Calculated properties

Formula & Case & Functional & Remark & Result \\
\hline
SiO2(101) (α-cristobalite, single SiOH: 4.9 nm⁻²) & Zr atom (in C9H17N2O3Zr; bonded to 2 N and 5 C, and to O of the surface) of the adsorbed product of the step O-Zr(C5H5)(NMe2)2* + O3 → O-Zr(C5H5)(NMe2)(NMeCH2-OOOH)* (earlier: ZrCp(NMe2)3 binds at O-H and loses NMe2 as HNMe2), coverage 0.61 per nm² & PBEsol ΔSCF on r²SCAN+rVV10 geometries & not checked against measurements; the product may have lower forms; less sure for a transition metal in a compound & core-level Zr 3d5/2 binding-energy shift (relative to Zr bonded to 3 N and 5 C in gaseous ZrCp(NMe2)3) 1.31 eV \\
nitrogen adatom layer on the silicon-terminated (111) surface of TiSi2 in the C54 structure & 1.36 nm² cell & optB88-vdW//rev-vdW-DF2 & not checked against measurements; the surface itself rearranges & E_f per adsorbate at 17.6 nm⁻² (average, referenced to N2(g)) -1.30 eV; E_f per adsorbate at 20.6 nm⁻² (average, referenced to N2(g)) -1.29 eV \\
process e⁻ + SiH(OH)2 → SiH(OH) + OH⁻ (dissociative attachment, gas phase) & - & PBE0-D3(BJ)//ωB97X-D3(BJ) & not checked against measurements & E_th (thermochemical, 0 K) 2.42 eV \\
amorphous Al2O3 with 7.2 OH per nm² & surface O atom (bonded to 2 Al, and to C of the adsorbate; 0.9 Å below the adsorbate-free surface's top heavy atom) beside reacted CH2 (turned into CH3 (with H from the slab, on O)), coverage 0.90 per nm² & PBEsol ΔSCF on r²SCAN+rVV10 geometries & one small patch, and a learned potential made the glass; the surface is metastable, as it has a lower form; other products may be lower & O 1s core-electron binding energy (CEBE) from the adsorbate-free substrate's vacuum level on a scale anchored to one measured line 537.69 eV; O 1s binding energy shift relative to the substrate peak 1.64 eV \\
AlCl3(ads) → AlCl2(ads) + Cl(ads) on the Mo(111) surface & - & rev-vdW-DF2 & this method puts whole depositions too far uphill & Δ_rE for separately adsorbed species -0.19 eV \\
gas-phase reaction RuO4 + Si(OH)2(OSiH3)2 → RuO3(OSi(OH)(OSiH3)2)(OH) & second reactant: a molecular model of a geminal silanol; surface modeled: silica & ωB97X-D3(BJ) & - & activation entropy at 298 K and 1 bar relative to the separated reactants on the singlet surface -164.1 J/(mol K); ZPE contribution to ΔH‡ relative to the separated reactants on the singlet surface -5.3 kJ mol⁻¹ \\
V5SiB2 T2 phase & r2SCAN structure & HSE06 hybrid DFT & - & resistivity–mean free path product for transport along a, constant-λ approximation 18.3 ×10⁻¹⁶ Ω m²; ρ₀λ product along c (constant mean free path approximation) 14.2 ×10⁻¹⁶ Ω m²; resistivity × mean free path (constant MFP, based on direction-averaged conductivity) 16.7 ×10⁻¹⁶ Ω m² \\
isolated neutral Ar–Cd atom pair & lowest electronic state found, relative to the separate atoms & scalar-relativistic PBE0 & not checked against measurements & pair potential V(r) at r = 0.7 Å 543.5 eV; pair potential V(r) at r = 0.8 Å 325.3 eV; pair potential V(r) at r = 0.9 Å 202.8 eV; pair potential V(r) at r = 1 Å 131.9 eV; pair potential V(r) at r = 1.1 Å 88.71 eV; pair potential V(r) at r = 1.2 Å 60.78 eV \\
Si-I & Au(i), net spin 0 μB at charge +1 and 1 μB at charge 0 & DD-r²SCAN & one charge is never the lowest (negative U); such values missed their lab check & reorganisation energy λ for q = +1, starting at the q = 0 equilibrium geometry 0.19 eV \\
dissociative ionization of gaseous CHFI2 into CHFI + I⁺ + 2 e⁻ by electron impact & - & B2GP-PLYP-D3(BJ)//ωB97X-D3(BJ) & this method's mean absolute error is over its lab check's limit & E_th (thermochemical, 0 K) 12.32 eV \\
reaction cyclo[CH2CH2CH2CHCHCH]* → chd* + H* on Mo/N-terminated β-Mo2N(001) & chd: 1,3-cyclohexadiene & harmonic transition-state theory on rev-vdW-DF2 & this method missed its lab check on barriers & log10(k_f/s⁻¹) at 200 °C 10.1; log10(k_f/s⁻¹) at 300 °C 10.7; log10(k_f/s⁻¹) at 400 °C 11.1; log10 k_b (s⁻¹ per site, unit coverages) at 300 °C 6.3 \\
Ti at the (11-23)[1-100] symmetric tilt grain boundary in hcp Ru & substituting on the most open Ru site, one solute atom per 0.83 nm² & r2SCAN meta-GGA & this method missed its lab check & ΔE_seg (bulk Ru substitutional reference, negative = exothermic segregation) -0.82 eV \\